First-principles data

Crystal & Symmetry & Case & Theory & Remark & Result \\
\hline
yttrium aluminum nitride (YAl$_3$N$_4$) & Cm, no. 8 & Pd-on-Y substitution, ordered phase of the alloy & r²SCAN with HSE06 band edges & such peaks were too low in GaN & PL peak position for radiative hole capture by the -1 charge state 1.60 eV \\
ordered Ga$_{0.75}$Al$_{0.25}$P & P$\bar{4}$3m, no. 215 & vanadium-on-Ga substitution, ordered phase of the alloy & r²SCAN with HSE06 band edges & such peaks were too low in GaN; this method missed its lab check on levels & PL peak position for radiative hole capture by the -1 charge state 1.65 eV \\
Si2CN4 & Aea2 & Ru on Si's site & r²SCAN with HSE06 band edges & such peaks were too low in GaN & PL peak position for radiative hole capture by the -1 charge state 1.92 eV \\
MgZn3Se4 & P-43m & Bi on Zn's site, an ordered alloy & r²SCAN with HSE06 band edges + a polaron self-interaction correction & such peaks were too low in GaN & PL peak position for radiative hole capture by the 0 charge state 1.17 eV \\
zinc tin oxide (Zn$_2$SnO$_4$) & P4$_1$22, no. 91 & Ru-on-Sn substitution & r²SCAN with HSE06 band edges & such peaks were too low in GaN & PL peak position for radiative hole capture by the 0 charge state 1.39 eV \\
BN & F$\bar{4}$3m, no. 216 & Si in an interstitial position & r²SCAN with HSE06 band edges & a lower state may be missing; the guest may have taken a host atom's site; an unsure finite-size correction; such peaks were too low in GaN & vertical emission energy for radiative electron capture by the +2 state 1.92 eV \\
cubic Dy$_2$O$_3$ & - & Se-on-O substitution & r²SCAN with HSE06 band edges + a polaron self-interaction correction & a charge may not be stable; such peaks were too low in GaN & vertical emission energy for radiative electron capture by the +1 state 2.33 eV \\
ordered Mg$_{0.75}$Cd$_{0.25}$Te & P$\bar{4}$3m, no. 215 & Zr-on-Mg substitution, ordered phase of the alloy & r²SCAN+rVV10 with HSE06 band edges & such peaks were too low in GaN & vertical emission energy for radiative electron capture by the +2 state 1.37 eV \\
wurtzite BeO & - & Er-on-Be substitution & r²SCAN with HSE06 band edges & the carriers may be the host's own; such peaks were too low in GaN; this method missed its lab check on levels & PL peak position for radiative hole capture by the 0 charge state 6.79 eV \\
tellurobismuthite (Bi$_2$Te$_3$) & - & Pd-on-Bi substitution & r²SCAN+rVV10 with HSE06 band edges & such peaks were too low in GaN; this method missed its lab check on levels & PL peak position for radiative hole capture by the -1 charge state 0.30 eV \\
alpha-quartz GeO2 & P3121 & Mn on Ge's site & r²SCAN with HSE06 band edges & such peaks were too low in GaN; this method missed its lab check on levels & vertical emission energy for radiative electron capture by the +1 state 1.86 eV \\
ordered Ga$_{0.25}$Al$_{0.75}$P & P$\bar{4}$3m, no. 215 & Cu-on-Al substitution, ordered phase of the alloy & r²SCAN with HSE06 band edges + a polaron self-interaction correction & such peaks were too low in GaN; this method missed its lab check on levels & vertical emission energy for radiative electron capture by the -1 state 0.73 eV \\